ZrNbN2 (space group P4/mmm); PW91; density of states within about 0.2 eV of the Fermi level: 0.465 states/eV per atom
GaNi2Sb (space group No. 31), +2.4% uniaxial deformation along [001]; PBE; density of states within about 0.2 eV of the Fermi level: 0.342 states/eV per atom
Cu3In4Sn (space group No. 99); PBE+D3(BJ) (remark: doubtful); density of states within about 0.2 eV of the Fermi level: 0.432 states/eV per atom
Sr2Pd4As2SbP (space group P4mm), +2.4% biaxial strain in the (100) plane; PBEsol; density of states within about 0.2 eV of the Fermi level: 0.460 states/eV per atom; energy relative to the unstrained cell: 11.01 meV/atom; mean in-plane stress, positive in tension: 3.482 GPa
AsGaInN (space group No. 160); PBEsol (remark: doubtful); density of states within about 0.2 eV of the Fermi level: 0.321 states/eV per atom; mean Fermi velocity: 3.708 10⁵ m/s
PbBi5 (space group P-62m), at 1.5 GPa; r2SCAN (remark: doubtful); density of states within about 0.2 eV of the Fermi level: 0.524 states/eV per atom
Co2IrNi (space group No. 156); PBE; density of states within about 0.2 eV of the Fermi level: 1.305 states/eV per atom; spin polarisation near the Fermi level: -24.73 %; largest spin moment on one atom: 1.742 μB
Bi2O6TiZn (space group No. 123); PBE; density of states within about 0.2 eV of the Fermi level: 0.064 states/eV per atom; energy relative to the P4mm structure: 222.0 meV/atom
beta-Ti; LDA; density of states within about 0.2 eV of the Fermi level: 2.019 states/eV per atom; mean Fermi velocity: 3.298 10⁵ m/s
FeIrNi2 (space group No. 25), +1.5% uniaxial deformation along [010]; PBE; density of states within about 0.2 eV of the Fermi level: 1.198 states/eV per atom; spin polarisation near the Fermi level: -1.91 %; largest spin moment on one atom: 2.864 μB; energy relative to the unstrained cell: 1.622 meV/atom; uniaxial stress, positive in tension: 2.819 GPa
CaGaLi (space group No. 187); r2SCAN; density of states within about 0.2 eV of the Fermi level: 0.746 states/eV per atom
Nb3Sn2V3 (space group No. 155), ε_biax = +0.8% in the (0001) plane; LDA; density of states within about 0.2 eV of the Fermi level: 1.323 states/eV per atom; energy relative to the unstrained cell: 0.894 meV/atom; mean in-plane stress, positive in tension: 1.624 GPa
C2VZr (space group No. 166); PBE; density of states within about 0.2 eV of the Fermi level: 0.457 states/eV per atom; mean Fermi velocity: 3.930 10⁵ m/s
Al5Ni (space group No. 12); LDA; density of states within about 0.2 eV of the Fermi level: 0.385 states/eV per atom
Hf3N4Zr (space group No. 44), uniaxially strained by +2% along [010], zero transverse strain; r2SCAN; density of states within about 0.2 eV of the Fermi level: 0.254 states/eV per atom; energy relative to the unstrained cell: 7.927 meV/atom; uniaxial stress, positive in tension: 11.00 GPa
Si2Sr (space group No. 166); r2SCAN+D4; density of states within about 0.2 eV of the Fermi level: 0.158 states/eV per atom